We ran transition-state theory on r²SCAN+rVV10 on the reaction Si-Si + H2S → Si-SH + H-Si of one molecule with one Si-Si bond in amorphous Si:H at 10 at.% H concentration (cell composition H12Si108) (at one 2.41 Å bond picked as typical, with the attacked Si bonded to 4 Si, and the leaving Si to 4 Si at angles of 90°, 107° and 118° to the bond) (remark: not checked against measurements; a learned potential made the glass; some cells of the glass have a lower form; no tunnelling or back reaction) and found that its log10 of the rate per bond in s⁻¹ (in equilibrium with the gas at 1 bar, 400 °C) is -6.6 and its log10 of the rate per bond in s⁻¹ (in equilibrium with the gas at 1 bar, 900 °C) is -1.4.